## InSe, nanosheet, two monolayers stacked with a 180° twist, selenium above selenium
rev-vdW-DF2 results
electron affinity (EA): 4.91 eV

## WS2, sheet, two layers, turned 180°, S over W
DFT-PBE results
electron affinity (EA): 3.73 eV

## MoTe2, nanosheet, bilayer, 0° twist, Te atop Te
DFT-PBEsol results
electron affinity (EA): 3.78 eV

## Sc2SeTe2, nanosheet, parallel bilayer, Te-on-Sc stacking
HSE03 results
remark: doubtful
electron affinity (EA): 4.61 eV